Relaxed structures from a DFT study of Si on As's site at the Ga core of the perfect 60° dislocation in GaAs (F-43m)

They can include metastable forms and reference structures, such as a clean host or a free molecule. Learned potentials proposed many of the starting structures, and made any amorphous part.

The defect in the dipole's cell (As287Ga288Si, charge -1), relaxed in r2SCAN:
576
Lattice="18.9511 -19.7375 -0.8986 22.6495 19.7375 0.508 0 0 16.0337" pbc="T T T"
As 24.812 -0.432 -0.217
As 23.014 -3.709 0.015
Ga 18.336 -2.879 0.001
Ga 25.319 -2.865 0.02
Ga 23.179 -6.171 0.144
As 16.101 -3.754 0.087
As 20.648 -16.86 0.21
Ga 23.027 -16.026 0.207
As 23.191 -13.558 0.237
As 25.609 -10.273 0.232
Ga 20.927 -9.454 0.224
As 20.873 -6.993 0.165
As 27.959 -6.915 0.21
Ga 16.268 -6.194 0.225
As 30.339 -3.426 0.198
Ga 16.118 -16.04 0.269
As 16.276 -13.584 0.327
Ga 25.555 -12.764 0.253
Ga 18.578 -12.743 0.267
As 18.624 -10.287 0.268
Ga 27.955 -9.434 0.272
Ga 30.301 -5.979 0.276
Ga 14.07 -9.479 0.387
As 14.014 -7.057 0.391
Ga 11.645 -3.021 0.417
As 11.139 -0.646 0.384
As 11.79 -10.287 0.511
Ga 32.883 -2.716 0.496
Ga 9.474 -6.373 0.621
As 7.162 -7.054 0.724
As 9.471 -3.989 0.745
As 40.428 -0.436 0.663
Ga 35.902 0.447 0.696
As 33.495 -0.301 0.751
As 36.459 2.869 0.838
Ga 5.17 -2.858 0.876
Ga 1.198 0.441 1.048
Ga 32.087 3.947 1.004
Ga 34.444 7.043 0.96
As 5.708 -0.441 1.074
Ga 8.132 0.33 1.068
As 8.823 2.743 1.139
Si 29.931 3.079 1.065
As 32.147 6.345 1.059
Ga 27.581 7.056 1.238
Ga 29.815 10.273 1.163
Ga 11.358 3.451 1.267
As 11.316 6.004 1.252
Ga 13.652 6.927 1.329
As 13.658 9.449 1.278
As 27.525 9.482 1.256
Ga 25.334 13.586 1.339
Ga 25.457 3.73 1.416
As 18.407 6.153 1.41
As 25.322 6.181 1.354
Ga 20.715 6.98 1.405
As 20.671 9.443 1.377
Ga 16.004 10.275 1.351
Ga 22.978 10.278 1.351
As 23.029 12.736 1.38
As 16.064 12.763 1.356
Ga 18.425 13.559 1.398
As 25.504 16.039 1.42
As 14.446 -0.544 1.548
As 16.252 2.836 1.465
As 23.213 2.862 1.508
Ga 18.555 3.686 1.494
As 18.622 16.023 1.459
Ga 20.996 16.865 1.466
Ga 16.675 0.386 1.671
Ga 23.615 0.422 1.742
As 21.359 -0.441 1.757
As 28.27 -0.369 1.799
As 19.519 -3.717 2.027
Ga 21.794 -2.881 1.99
Ga 30.248 0.947 1.973
As 26.599 -3.663 2.066
Ga 14.932 -2.931 2.074
Ga 28.941 -2.763 2.129
Ga 19.537 -16.024 2.223
Ga 22.039 -12.735 2.242
As 22.093 -10.27 2.23
Ga 24.422 -9.454 2.227
As 17.421 -7.015 2.229
As 24.386 -6.98 2.164
Ga 19.698 -6.172 2.161
Ga 26.712 -6.137 2.189
As 17.203 -16.883 2.259
As 19.711 -13.565 2.263
Ga 15.177 -12.735 2.346
As 29.12 -10.314 2.296
Ga 17.482 -9.462 2.277
As 31.477 -6.88 2.311
As 15.2 -10.298 2.375
Ga 12.869 -6.268 2.413
As 12.75 -3.854 2.4
Ga 10.636 -9.528 2.537
Ga 33.855 -6.114 2.456
As 34.016 -3.631 2.506
As 10.613 -7.128 2.598
Ga 36.452 -2.857 2.57
As 36.973 -0.428 2.684
Ga 39.352 0.421 2.677
Ga 6.075 -6.211 2.753
Ga 8.461 -3.096 2.791
Ga 32.503 0.72 2.804
As 6.159 -3.778 2.855
Ga 35.448 3.779 2.865
As 35.539 6.205 2.942
As 2.271 -0.415 3.046
As 33.167 3.074 2.972
As 9.049 -0.728 3.094
Ga 4.649 0.436 3.076
As 5.207 2.864 3.107
Ga 7.654 3.621 3.138
Ga 28.816 3.824 3.054
Ga 30.989 7.097 3.073
As 30.964 9.504 3.143
As 7.761 6.114 3.163
As 28.725 6.256 3.216
Ga 10.14 6.894 3.235
As 12.668 2.706 3.31
As 24.116 9.452 3.347
Ga 12.488 10.327 3.261
Ga 26.4 10.299 3.273
As 26.427 12.737 3.326
Ga 13.147 0.234 3.43
As 26.614 2.921 3.43
Ga 14.988 3.637 3.426
As 14.879 6.124 3.357
As 21.886 6.159 3.414
Ga 17.208 6.967 3.4
Ga 24.17 7.001 3.358
As 17.181 9.445 3.363
Ga 19.511 10.264 3.381
As 19.573 12.73 3.399
Ga 21.903 13.564 3.394
Ga 24.433 16.888 3.439
As 19.766 2.859 3.524
Ga 22.043 3.701 3.495
As 22.098 16.022 3.46
As 17.897 -0.446 3.724
Ga 20.157 0.411 3.719
Ga 27.04 0.505 3.732
As 24.821 -0.433 3.789
As 23.015 -3.709 4.024
Ga 18.336 -2.88 4.009
Ga 25.32 -2.867 4.025
As 16.1 -3.756 4.096
As 20.649 -16.86 4.218
Ga 23.027 -16.026 4.216
As 23.192 -13.558 4.246
As 25.609 -10.273 4.241
Ga 20.927 -9.453 4.233
As 20.874 -6.993 4.174
As 27.959 -6.917 4.217
Ga 16.267 -6.197 4.233
Ga 23.18 -6.171 4.152
As 30.339 -3.429 4.202
Ga 16.124 -16.039 4.278
As 16.277 -13.583 4.335
Ga 25.555 -12.764 4.262
Ga 18.579 -12.743 4.275
As 18.624 -10.287 4.276
Ga 27.955 -9.434 4.281
Ga 30.301 -5.98 4.285
Ga 14.067 -9.484 4.394
As 14.012 -7.061 4.399
Ga 11.645 -3.021 4.425
As 11.139 -0.645 4.394
As 11.784 -10.293 4.518
Ga 32.884 -2.727 4.506
Ga 9.474 -6.373 4.629
As 7.162 -7.054 4.732
As 40.429 -0.436 4.672
As 33.51 -0.312 4.743
Ga 35.913 0.445 4.701
As 9.471 -3.989 4.753
As 36.467 2.868 4.845
Ga 5.17 -2.858 4.884
Ga 32.133 3.958 5.001
Ga 34.439 7.036 4.965
As 5.708 -0.441 5.082
Ga 8.133 0.33 5.076
Ga 1.198 0.441 5.056
As 8.823 2.743 5.147
As 29.886 3.121 5.137
As 32.128 6.351 5.061
Ga 27.577 7.056 5.224
Ga 29.815 10.274 5.167
Ga 11.357 3.451 5.275
As 11.316 6.004 5.26
Ga 13.652 6.927 5.337
As 13.658 9.449 5.286
As 27.526 9.482 5.258
Ga 25.334 13.586 5.346
Ga 25.453 3.738 5.416
As 18.407 6.153 5.418
As 25.32 6.185 5.36
Ga 20.715 6.981 5.412
As 20.671 9.443 5.385
Ga 16.003 10.275 5.359
Ga 22.978 10.278 5.358
As 23.029 12.736 5.388
As 16.064 12.763 5.364
Ga 18.425 13.559 5.406
As 25.504 16.039 5.428
As 16.252 2.836 5.473
As 23.213 2.861 5.516
Ga 18.556 3.686 5.502
As 18.622 16.023 5.467
Ga 20.997 16.864 5.474
As 14.446 -0.544 5.556
Ga 16.675 0.386 5.681
Ga 23.621 0.422 5.747
As 21.363 -0.44 5.765
As 28.277 -0.348 5.793
As 19.52 -3.717 6.036
Ga 21.795 -2.88 5.998
As 26.606 -3.651 6.075
Ga 14.933 -2.931 6.082
Ga 28.951 -2.755 6.133
Ga 30.274 0.925 6.052
Ga 19.54 -16.024 6.232
As 22.095 -10.268 6.239
Ga 24.424 -9.45 6.235
As 17.421 -7.015 6.237
As 24.39 -6.975 6.172
Ga 19.698 -6.171 6.17
Ga 26.717 -6.13 6.197
As 17.206 -16.884 6.268
As 19.712 -13.565 6.272
Ga 22.041 -12.734 6.251
As 29.12 -10.315 6.305
Ga 17.482 -9.462 6.286
As 31.477 -6.882 6.32
Ga 15.179 -12.733 6.354
As 15.199 -10.297 6.384
Ga 12.87 -6.268 6.421
As 12.751 -3.854 6.408
Ga 10.638 -9.525 6.546
Ga 33.856 -6.118 6.465
As 34.018 -3.635 6.516
As 10.613 -7.126 6.606
Ga 36.454 -2.86 6.579
As 36.975 -0.43 6.694
Ga 39.354 0.42 6.686
Ga 6.075 -6.211 6.76
Ga 8.461 -3.096 6.799
Ga 32.568 0.726 6.787
As 6.159 -3.778 6.863
Ga 35.46 3.785 6.866
As 35.539 6.209 6.949
As 33.17 3.084 6.981
As 9.047 -0.727 7.103
As 2.272 -0.415 7.054
Ga 4.649 0.436 7.085
As 5.208 2.864 7.116
Ga 7.655 3.621 7.146
Ga 30.998 7.109 7.089
Ga 28.765 3.904 7.157
As 7.762 6.113 7.172
As 28.717 6.312 7.23
Ga 10.141 6.893 7.244
As 30.964 9.513 7.151
As 12.667 2.706 7.318
Ga 12.489 10.325 7.27
Ga 26.399 10.299 7.278
As 26.427 12.737 7.333
Ga 13.147 0.234 7.438
As 26.599 2.917 7.435
Ga 14.987 3.638 7.433
As 14.879 6.125 7.365
As 21.886 6.159 7.421
Ga 17.208 6.968 7.408
Ga 24.168 7.003 7.367
As 17.18 9.445 7.372
As 24.115 9.454 7.355
Ga 19.511 10.264 7.389
As 19.573 12.73 7.407
Ga 21.903 13.563 7.402
Ga 24.433 16.889 7.447
As 19.766 2.859 7.532
Ga 22.042 3.702 7.502
As 22.098 16.022 7.468
As 17.899 -0.445 7.733
Ga 20.16 0.412 7.727
Ga 27.051 0.503 7.745
As 24.827 -0.428 7.797
As 23.018 -3.706 8.032
Ga 18.336 -2.88 8.018
Ga 25.324 -2.864 8.035
As 16.101 -3.755 8.104
As 20.652 -16.861 8.227
Ga 23.029 -16.025 8.224
As 25.609 -10.272 8.249
Ga 20.928 -9.452 8.241
As 20.875 -6.991 8.182
As 27.96 -6.915 8.226
Ga 16.267 -6.196 8.242
Ga 23.182 -6.168 8.16
As 30.339 -3.427 8.211
Ga 16.124 -16.038 8.284
As 16.277 -13.582 8.343
As 23.193 -13.558 8.254
Ga 25.556 -12.763 8.27
Ga 18.58 -12.742 8.283
As 18.625 -10.286 8.285
Ga 27.955 -9.434 8.29
Ga 30.302 -5.981 8.293
Ga 14.068 -9.484 8.403
As 14.012 -7.06 8.408
Ga 11.645 -3.021 8.433
As 11.139 -0.646 8.4
As 11.785 -10.291 8.528
Ga 32.882 -2.731 8.514
Ga 9.474 -6.372 8.638
As 7.162 -7.052 8.741
As 40.43 -0.437 8.681
Ga 35.915 0.445 8.709
As 9.471 -3.988 8.761
As 33.505 -0.312 8.753
Ga 5.17 -2.858 8.893
As 36.463 2.869 8.851
Ga 32.141 3.966 9.018
Ga 34.443 7.038 8.976
As 5.708 -0.441 9.091
Ga 8.132 0.33 9.085
Ga 1.2 0.441 9.065
As 29.902 3.112 9.145
As 32.13 6.356 9.074
As 8.823 2.743 9.156
Ga 29.816 10.276 9.179
Ga 11.357 3.451 9.284
As 11.316 6.004 9.269
Ga 13.652 6.927 9.346
Ga 27.567 7.074 9.253
As 13.658 9.449 9.295
As 27.522 9.495 9.271
Ga 25.449 3.74 9.434
As 18.406 6.153 9.426
As 25.316 6.187 9.371
Ga 20.714 6.981 9.42
As 20.671 9.443 9.393
Ga 16.004 10.274 9.368
Ga 22.977 10.279 9.367
As 23.029 12.736 9.397
As 16.065 12.761 9.374
Ga 18.426 13.558 9.415
Ga 25.334 13.586 9.354
As 25.504 16.039 9.435
As 16.25 2.836 9.481
As 23.21 2.862 9.524
Ga 18.553 3.687 9.51
As 18.624 16.021 9.476
Ga 20.998 16.863 9.483
As 14.445 -0.544 9.564
Ga 16.674 0.386 9.688
As 21.367 -0.438 9.773
As 28.275 -0.347 9.812
Ga 23.626 0.424 9.759
As 19.521 -3.715 10.044
Ga 21.797 -2.879 10.007
As 26.608 -3.649 10.085
Ga 14.932 -2.93 10.09
Ga 28.954 -2.757 10.146
Ga 30.272 0.917 10.093
Ga 19.542 -16.023 10.238
As 22.095 -10.267 10.247
Ga 24.425 -9.449 10.243
As 17.422 -7.014 10.246
As 24.391 -6.973 10.181
Ga 19.699 -6.17 10.178
Ga 26.718 -6.128 10.206
As 17.208 -16.884 10.272
As 19.713 -13.564 10.279
Ga 22.041 -12.733 10.258
As 29.12 -10.314 10.313
Ga 17.483 -9.461 10.294
As 31.477 -6.88 10.329
Ga 15.181 -12.732 10.363
As 15.2 -10.296 10.392
Ga 12.87 -6.267 10.43
As 12.75 -3.854 10.417
Ga 33.856 -6.116 10.473
As 34.017 -3.633 10.525
Ga 10.638 -9.525 10.556
As 10.613 -7.125 10.615
Ga 36.453 -2.86 10.587
As 36.971 -0.43 10.703
Ga 39.353 0.42 10.694
Ga 6.075 -6.21 10.77
Ga 8.461 -3.095 10.808
Ga 32.575 0.736 10.801
As 6.159 -3.777 10.871
Ga 35.464 3.787 10.876
As 33.174 3.091 10.994
As 35.54 6.211 10.96
As 9.05 -0.727 11.111
As 2.272 -0.416 11.064
Ga 4.65 0.436 11.094
As 5.207 2.864 11.125
Ga 30.998 7.109 11.106
Ga 7.655 3.621 11.155
Ga 28.766 3.901 11.167
As 7.762 6.114 11.18
As 28.717 6.311 11.239
As 30.964 9.513 11.161
As 12.668 2.706 11.327
Ga 10.141 6.894 11.252
Ga 12.489 10.326 11.278
Ga 26.396 10.306 11.292
As 26.426 12.742 11.342
Ga 13.146 0.234 11.447
As 26.598 2.918 11.446
Ga 14.988 3.637 11.442
As 14.879 6.124 11.374
As 21.883 6.16 11.43
Ga 17.208 6.967 11.417
Ga 24.165 7.004 11.38
As 17.181 9.445 11.381
As 24.114 9.455 11.364
Ga 19.512 10.263 11.398
As 19.573 12.729 11.416
Ga 21.903 13.563 11.412
As 19.761 2.858 11.538
Ga 22.036 3.703 11.511
As 22.099 16.022 11.477
Ga 24.434 16.888 11.457
As 17.898 -0.446 11.739
Ga 20.158 0.412 11.734
As 24.831 -0.425 11.81
Ga 27.056 0.507 11.772
As 23.019 -3.704 12.041
Ga 18.336 -2.88 12.026
Ga 25.325 -2.861 12.047
As 16.101 -3.755 12.112
As 20.648 -16.86 12.236
Ga 23.027 -16.025 12.233
Ga 20.929 -9.451 12.249
As 20.876 -6.99 12.19
As 27.96 -6.914 12.235
Ga 16.267 -6.196 12.25
Ga 23.183 -6.167 12.169
As 30.338 -3.424 12.224
Ga 16.129 -16.038 12.289
As 23.192 -13.557 12.262
Ga 25.555 -12.763 12.278
Ga 18.581 -12.742 12.291
As 18.626 -10.285 12.293
As 25.609 -10.272 12.258
Ga 27.955 -9.433 12.298
Ga 30.301 -5.979 12.302
As 16.279 -13.582 12.351
Ga 14.068 -9.483 12.412
As 14.012 -7.06 12.416
Ga 11.645 -3.02 12.442
As 11.138 -0.645 12.412
As 11.785 -10.291 12.537
Ga 32.881 -2.725 12.523
Ga 9.474 -6.372 12.647
As 7.162 -7.053 12.75
As 40.428 -0.436 12.69
Ga 35.909 0.445 12.719
As 9.471 -3.988 12.77
As 33.497 -0.307 12.768
Ga 5.171 -2.858 12.902
As 36.473 2.867 12.855
Ga 32.136 3.963 13.037
Ga 34.441 7.038 12.988
As 5.71 -0.441 13.099
Ga 8.135 0.329 13.093
Ga 1.198 0.441 13.073
As 29.894 3.124 13.15
As 32.13 6.355 13.088
As 8.824 2.743 13.165
Ga 29.816 10.275 13.191
Ga 11.358 3.451 13.292
As 11.316 6.004 13.277
Ga 27.567 7.072 13.267
As 13.658 9.449 13.303
As 27.522 9.494 13.278
Ga 25.442 3.738 13.447
As 18.406 6.153 13.435
As 25.315 6.185 13.379
Ga 13.653 6.927 13.354
Ga 20.715 6.981 13.431
As 20.671 9.443 13.403
Ga 16.004 10.275 13.376
Ga 22.978 10.278 13.377
As 23.029 12.736 13.406
As 16.065 12.763 13.382
Ga 18.426 13.559 13.423
Ga 25.334 13.586 13.366
As 25.504 16.039 13.445
As 16.252 2.836 13.49
As 23.202 2.861 13.528
Ga 18.555 3.686 13.52
As 18.623 16.023 13.485
Ga 20.997 16.864 13.492
As 14.446 -0.544 13.572
Ga 16.675 0.386 13.696
As 21.362 -0.44 13.779
As 28.283 -0.332 13.839
Ga 23.618 0.423 13.768
Ga 21.795 -2.88 14.015
As 19.52 -3.716 14.052
As 26.61 -3.645 14.094
Ga 14.933 -2.93 14.099
Ga 19.537 -16.024 14.248
As 24.392 -6.973 14.189
Ga 19.699 -6.171 14.186
Ga 26.719 -6.125 14.215
Ga 28.955 -2.744 14.159
Ga 30.257 0.965 14.183
As 17.202 -16.883 14.285
As 19.711 -13.564 14.289
Ga 22.04 -12.733 14.267
As 22.095 -10.267 14.256
As 29.12 -10.314 14.321
Ga 17.484 -9.46 14.302
Ga 24.425 -9.449 14.252
As 17.422 -7.014 14.254
As 31.477 -6.881 14.337
Ga 15.182 -12.73 14.37
As 15.202 -10.295 14.401
Ga 12.869 -6.268 14.438
As 12.751 -3.854 14.425
Ga 33.855 -6.114 14.481
As 34.016 -3.631 14.533
Ga 10.636 -9.527 14.565
As 10.613 -7.126 14.623
Ga 36.452 -2.857 14.595
As 36.968 -0.427 14.714
Ga 39.349 0.421 14.703
Ga 6.075 -6.211 14.779
Ga 8.461 -3.096 14.817
Ga 32.579 0.755 14.82
As 6.159 -3.778 14.88
Ga 35.472 3.788 14.877
As 33.19 3.104 15.007
As 35.545 6.212 14.968
As 9.048 -0.728 15.121
As 2.271 -0.415 15.071
Ga 4.649 0.436 15.101
As 5.207 2.864 15.133
Ga 30.991 7.099 15.125
Ga 7.654 3.621 15.163
Ga 28.791 3.873 15.217
As 7.762 6.114 15.188
As 28.713 6.292 15.24
As 30.964 9.507 15.17
As 12.668 2.705 15.335
Ga 10.141 6.893 15.261
Ga 12.489 10.326 15.286
Ga 26.399 10.299 15.304
As 26.595 2.915 15.443
As 14.879 6.124 15.382
As 21.886 6.159 15.439
Ga 17.208 6.967 15.425
Ga 24.169 7.001 15.391
As 17.181 9.445 15.389
As 24.116 9.452 15.373
Ga 19.512 10.264 15.407
As 19.573 12.73 15.425
As 26.427 12.737 15.352
Ga 21.903 13.564 15.42
Ga 13.147 0.234 15.455
As 19.765 2.859 15.549
Ga 14.988 3.637 15.451
Ga 22.042 3.701 15.522
As 22.098 16.022 15.485
Ga 24.433 16.888 15.465
As 17.898 -0.445 15.748
Ga 20.158 0.412 15.743
Ga 27.034 0.498 15.786
